DFT results

formula & space group & system & functional & remark & substitution energy [eV] \\
\hline
NaBaIrH$_6$ & F$\bar{4}$3m & Ru substituting for Ir, 1-in-4 replacement & PET-OMat-S (machine-learned potential) & - & 1.54 \\
Cs2SnHgBr6 & Fm-3m & In substituting for Sn, 1 in 4 & r²SCAN+D3(BJ) & doubtful: the k-mesh, or the interpolation on it, may be too coarse & -0.73 \\
stannite CZGeS & - & Cr substituting for Cu, 1-in-10 replacement & PET-OMat-S (machine-learned potential) & - & 0.79 \\
La2Ni2GeAs & P-6m2 & Sr substituting for La, 1 in 8 & DFT (r2SCAN) & - & 0.97 \\
Hf$_4$IrPd & P4/mcc & Ni substituting for Pd, 1-in-4 replacement & DFT-PBEsol & - & 0.50 \\
TiCo$_6$P$_4$ & P$\bar{6}$m2 & S substituting for P (6-fold site), 1-in-12 replacement & DFT (r2SCAN) & - & 0.84 \\
In2Al2PSb3 & Pm & Sn substituting for Sb (site 1 of 3), 1 in 12 & PET-OMat-S (machine-learned potential) & - & 0.65 \\
chalcopyrite silver gallium ditelluride & - & Ni substituting for Ag, 1-in-8 replacement & DFT (LDA) & doubtful: it includes the strain energy of another functional's geometry & 0.79 \\
HfTiGa2 & P4/mmm & W substituting for Hf, 1 in 8 & DFT-PBEsol & - & 1.17 \\
Ti$_2$NbSi$_6$ & C222 & As substituting for Si (14-fold site), 1-in-24 replacement & r²SCAN+SOC & doubtful: it includes the strain energy of another functional's geometry & -0.18 \\
TiHfCN & P4mm & V substituting for Ti (next to 5 C and 1 N), 1 in 12 & r²SCAN+SOC & doubtful: it includes the strain energy of another functional's geometry & 1.41 \\
D024 TiPt$_3$ & P6$_3$/mmc & Li substituting for Pt (site 2 of 2), 1-in-24 replacement & MACE-MPA-0 (machine-learned potential) & - & 0.28 \\
Ba$_3$MgY$_3$Se$_8$ & R$\bar{3}$m & Br substituting for Se (6-fold site), 1-in-16 replacement & hybrid DFT (HSE06) & doubtful & 1.54 \\
Be$_3$ZnTe$_4$ & P$\bar{4}$3m & Ga substituting for Be, 1-in-12 replacement & DFT (r2SCAN) & - & 1.36 \\
2H-MoS2 & P63/mmc & Pd substituting for Mo, 1 in 18 & DFT (LDA) & doubtful: it includes the strain energy of another functional's geometry & 5.18 \\
Sc3VO7 & C2221 & Mo substituting for V, 1 in 4 & DFT (LDA) & doubtful: it includes the strain energy of another functional's geometry & 1.97 \\
Ti3VSi8 & C2 & Al substituting for Si (site 5 of 6), 1 in 24 & DFT (r2SCAN) & - & -0.07 \\
Ti2WMoC3 & P1 & Hf substituting for Ti (site 2 of 2), 1 in 8 & r²SCAN+rVV10 & doubtful: it includes the strain energy of another functional's geometry & 0.25 \\
Ga3PSb2 & Pmm2 & As substituting for Sb (site 3 of 3), 1 in 8 & hybrid DFT (HSE06) & - & -0.32 \\
Ge$_2$Se$_3$ & R$\bar{3}$m & Sb substituting for Se (6-fold site), 1-in-21 replacement & rVV10 & - & 0.61 \\
BaLa$_2$Te$_4$ & Cmcm & Bi substituting for Te (next to 2 Ba and 2 La), 1-in-16 replacement & MACE-MPA-0 (machine-learned potential) & - & 2.26 \\
Nb$_3$Mo$_5$ & Im$\bar{3}$m & Ti substituting for Nb, 1-in-12 replacement & MACE-MPA-0 (machine-learned potential) & - & -0.06 \\
fluorite-type CoSi2 & Fm-3m & Pd substituting for Si, 1 in 32 & vdW-DF3-opt1 & doubtful & 1.33 \\
HfFeRhIn & F-43m & Al substituting for In, 1 in 8 & DFT (r2SCAN) & - & -1.08 \\